At the RPBE ΔSCF on r2SCAN+rVV10 geometries level, a surface Cu atom (bonded to 9 Cu, and to C of the adsorbate; level with the adsorbate-free surface's top heavy atom; one of 2 alike) beside intact adsorbed 3-hexyne on clean Cu(111) (adsorbate coverage of 0.67 per nm²) (remark: its lab check passed, but had no case like this) shows a Cu 2p3/2 core-level binding energy relative to EF (calibrated against one experimental peak) of 932.73 eV and a binding energy offset of the copper 2p3/2 photoemission peak from the substrate's own peak of -0.08 eV.